First-principles data

formula; case; functional; remark; mass-weighted lattice relaxation ΔQ between the 0 and -1 charge states [amu^½ Å]; ΔR_max between charge states 0 and -1 [Å]
monoclinic HfO2; Zr incorporated on the Hf sublattice, total magnetic moment 0 μB for q = 0 and 1 μB for q = -1; r2SCAN; one charge would lose its carrier to a band; 1.26; 0.13